DFT results

Compound & Space group & Case & Theory & Remark & Result \\
\hline
Ta$_{4}$NiGa & I422, tetragonal & - & DFT-r2SCAN & - & density 14.62 g/cm³; energy above competing phases 35 meV/atom; cohesive energy 6.80 eV/atom; states at Fermi level 0.91 per eV per atom \\
TiW$_{7}$Si$_{16}$O$_{48}$ & C2, monoclinic & - & r2SCAN+U & - & volume 12.2 Å³ per atom \\
Nb$_{4}$O$_{5}$ & P4$_{2}$/nmc, tetragonal & (201) surface plane & DFT-r2SCAN & - & ionization potential 3.91 eV \\
SmGa$_{2}$ & P6/mmm, hexagonal & - & DFT-PBEsol & 4f levels left out & computed band gap 0.00 eV \\